Compound & Space group & Case & Method & Remark & Valence band maximum below the vacuum level [eV] \\
\hline
OsRb₂O₄ & I-42m, #121 & (101) slab, 10.2 Å thick film & HSE06 hybrid DFT & - & 5.04 \\
BiSr₂I & R-3m, #166 & (11-20) slab, 7.3 Å thick film & r2SCAN meta-GGA & - & 3.52 \\
gallium orthotantalate & Pnc2, #30 & (110) slab, 8.5 Å thick film & HSE06 hybrid DFT & - & 9.46 \\
Cu₂CaS₂ & P-3m1, #164 & (11-20) slab, 11.5 Å thick film & EV93 & - & 3.53 \\
ordered Hg₀.₄Zn₀.₆S & Imm2, #44 & (100) slab, 5.9 Å thick film & HISS+SOC & - & 6.83 \\
BiCaLi & Pnma, #62 & (100) slab, 3.8 Å thick film & vdW-DF-C09 & - & 2.59 \\
SnMgSi₂O₆ & C2/c, #15 & (001) slab, 10.3 Å thick film & r2SCAN meta-GGA & - & 5.97 \\
ordered Mg₀.₂₅Hg₀.₂₅Zn₀.₅Te & P3m1, #156 & (11-20) slab, 4.4 Å thick film & r2SCAN meta-GGA & - & 5.81 \\
ordered MgSn₀.₅Si₀.₅As₂ & I-4, #82 & (100) slab, 9.0 Å thick film & HSE06 hybrid DFT & - & 5.14 \\
CaIrO3-type magnesium metasilicate & - & (110) slab, 7.7 Å thick film & HISS & - & 7.71 \\
SbAsTe₃ & Pnma, #62 & 2D sheet, 1 monolayer & r2SCAN+D3(BJ)-ATM & - & 4.98 \\
Ga4TeSeS2 & - & sheet & HSE06 hybrid DFT & doubtful & 5.84 \\